Task: estimate the HLE16 result for Ti3Si4C7 (R3m) (+2.4% biaxial strain in the (0001) plane, other dimensions held) (remark: doubtful).
Answer: CBM effective mass 1.00 m_0

Q: What does SCAN give for Ga2Al2PAs3 (P3m1) (+2% uniaxial strain along [0001]) (remark: doubtful)?
A: The CBM effective mass is 0.33 m_0.

Task: estimate the PBEsol result for GaAl4PAs4 (R3m) (+2.25% shear strain between [1-100] and [11-20]) (remark: doubtful).
Answer: CBM effective mass 0.34 m_0

Q: What does vdW-DF-C09 give for TaMoReSe6 (Cm)?
A: The CBM effective mass is 0.99 m_0.

Task: estimate the PBEsol result for CsMg2Cd2As3 (P-4m2).
Answer: CBM effective mass 0.09 m_0

Task: estimate the HISS result for Ga6AlPSb6 (Imm2) (remark: doubtful).
Answer: CBM effective mass 0.20 m_0

Task: estimate the LDA result for KScTe2 (P63/mmc).
Answer: CBM effective mass 0.54 m_0

Q: What does HSE06 give for AlGaSe3 (Pmm2)?
A: The CBM effective mass is 0.21 m_0.